Computed values

Formula; Symmetry; Case; lab value; Theory; Computed E_g (direct) [eV]
orthorhombic GaAlAs2; Pmc2_1, No. 26; -; -; DFT-HSE06; 1.759
monoclinic SnGeSiN4; Pm, No. 6; +2% biaxial strain in the (001) plane; -; HSE06@PBE; 2.712
monoclinic Na2TiO3; C2/c, No. 15; +1% uniaxial strain along [001], other dimensions held; -; DFT-PBEsol; 3.418
PbCdO2; P4/nmm; -; -; LAK; 2.088
trigonal HfZrSnSe6; P3m1, No. 156; +1% biaxial strain in the (0001) plane; -; PBE0@PBE; 2.453
alpha-LiH2N; I-4; -1.5% biaxial strain in the (110) plane; -; HSE06@PBE; 5.066
fluorite-type PbF2; -; -1.2% biaxial strain in the (001) plane; unstrained PbF2 (CaF2 type, Fm-3m): band gap = 5.0 eV (approximate); GW (G0W0 from PBE); 6.476
rhombohedral Y2SrTiO6; R32, No. 155; -; -; DFT-r2SCAN; 2.693
monoclinic Al3SbP2; Cc, No. 9; -; -; DFT-PBE; 1.225
HfZrTiSe6; -; atomically thin sheet, +1.5% biaxial strain in its plane; -; LAK; 1.131
ZrSnS2Se2; P3m1; -; -; DFT-PBE; 1.259
PbSnBr4; C2/m; on the lattice of PbSnCl4; -; r2SCAN+rVV10; 2.375
tetragonal HgInAlTe4; I-4, No. 82; +2.4% uniaxial strain along [110]; -; DFT-HSE06; 1.623
orthorhombic HfSnO4; Cmmm, No. 65; -; -; GW (G0W0 from LDA); 4.218
orthorhombic HfGeO4; Cmmm, No. 65; -; -; DFT-HSE06; 3.148
tetragonal BaPbTi2O6; P4mm, No. 99; -; -; revPBE; 2.131
tetragonal HfO2; -; +0.75% biaxial strain in the (001) plane; unstrained HfO2 (phase not stated): smallest direct gap = 5.9 eV; DFT (LDA); 4.472
tetragonal Sr2H2ClBr; P4mm, No. 99; +1.6% uniaxial strain along [100], other dimensions held; -; DFT-PBEsol; 3.707
Mo4SeTe7; P3m1; -1% uniaxial strain along [1-100]; -; DFT (LDA); 0.687
trigonal LiCaInF6; P-31c, No. 163; -; -; DFT-PBE; 5.533
hexagonal WO3; P6/mmm, No. 191; -; WO3 (P21/c): smallest direct gap = 3.5 eV (direct optical gap, photoelectrochemical); DFT (LDA); 1.362
tetragonal Y3Si6N11; P4bm, No. 100; +3% biaxial strain in the (001) plane; -; HSE06@PBE; 4.520
LiInPCl; R3m; -; -; DFT (LDA); 1.396
rhombohedral In2SeS; R3m, No. 160; +0.75% uniaxial strain along [0001]; -; HSE06@PBE; 1.170